DFT results

crystal & symmetry & system & functional & remark & formation energy [eV/atom] \\
\hline
copper(II) carbodiimide (CuCN$_2$) & Cmcm, #63 & freestanding sheet, thickness 1 layer & PET-MAD-S 1.6 (machine-learned potential) & doubtful: it includes the strain energy of another functional's geometry & 0.33 \\
Zr$_2$Mn$_3$Ge$_4$ & Fmmm, #69 & - & LDA & doubtful: it includes the strain energy of another functional's geometry & -0.45 \\
Ti$_4$AuC$_2$As & P-6m2, #187 & - & PBEsol & - & -0.85 \\
BaCaPb$_2$Sn$_4$O$_{12}$ & P4/mmm, #123 & - & SevenNet-0 (machine-learned potential) & - & -1.78 \\
SrZnSb$_2$ & I4/mmm, #139 & - & PET-OMat-S (machine-learned potential) & - & -0.55 \\
strontium trisulfide (SrS$_3$) & Aea2, #41 & - & HSE06 & - & -1.13 \\
InSiTe$_3$ & C2/m, #12 & freestanding sheet, thickness 1 layer & r2SCAN+D3(BJ) & - & -0.22 \\
RuAgF$_6$ & P-31c, #163 & - & SevenNet-0 (machine-learned potential) & - & -1.56 \\
Sr$_2$Mg$_2$GaSn & Pmc2$_1$, #26 & - & PBEsol & - & -0.46 \\
zircon-type lutetium orthovanadate & - & - & PBEsol & - & -3.04 \\
NbSe$_2$IBr & P-1, #2 & - & r2SCAN+D3(BJ) & - & -0.91 \\
SrMgAu2Ge2 & P-3m1 & - & PET-MAD-S 1.6 (machine-learned potential) & - & -0.54 \\
Al$_6$Sb$_5$As & P-62m, #189 & - & HSE06 & doubtful: it includes the strain energy of another functional's geometry & -0.06 \\
ordered Rb$_2$Se$_{0.5}$Te$_{0.5}$ & R-3m, #166 & - & PET-MAD-S 1.6 (machine-learned potential) & - & -1.24 \\
SrCa$_2$Au$_3$ & P4/mmm, #123 & - & MACE-MPA-0 (machine-learned potential) & - & -0.77 \\
Cl4 Ga1 O1 Ta1 & C2 & - & r2SCAN & doubtful: it includes the strain energy of another functional's geometry & -1.67 \\
SnGeO3 & P21/c & sheet, 1 layer & r2SCAN+rVV10 & - & -1.58 \\
Cs8S2TeSe & C2/m & - & mBEEF & - & -1.20 \\
Pd$_6$Ge$_2$Sb & P-62m, #189 & - & PET-OMat-S (machine-learned potential) & - & -0.48 \\
InAl$_5$P$_2$Bi$_3$As & P1, #1 & - & r2SCAN & doubtful: it includes the strain energy of another functional's geometry & -0.24 \\
CsMo$_3$S$_3$ & P6$_3$/m, #176 & - & r2SCAN+rVV10 & doubtful: it includes the strain energy of another functional's geometry & -0.99 \\
Sr$_2$CuAsO & P2$_1$/m, #11 & - & SOGGA11 & - & -1.29 \\
NbSnSe$_4$ & C2/m, #12 & freestanding sheet, thickness 1 layer & rev-vdW-DF2 & - & -0.45 \\
Zr$_2$B & R3m, #160 & - & PET-OMAD-S (machine-learned potential) & - & -0.52 \\
VCu$_2$ & Cmcm, #63 & - & vdW-DF2 & doubtful: it includes the strain energy of another functional's geometry & 0.25 \\
BaPdSn & P2$_1$3, #198 & - & MS-PBEl & doubtful: it includes the strain energy of another functional's geometry & -0.80 \\
Sc4NS & C2/m & - & PET-OMat-S (machine-learned potential) & - & -1.22 \\
PtAuCuIn & I-4m2, #119 & - & LDA & doubtful: it includes the strain energy of another functional's geometry & -0.22 \\
NbWSi2C4 & P3m1 & - & PET-OMat-S (machine-learned potential) & - & 0.13 \\
SnGeC$_3$Si$_7$ & Cm, #8 & - & PET-OMat-S (machine-learned potential) & - & 0.29 \\
Hf$_4$SnSe$_9$Te & Cm, #8 & - & rVV10 & - & -1.01 \\
HfRu2Ge & Fm-3m & - & HSE06 & doubtful: it includes the strain energy of another functional's geometry & -0.90 \\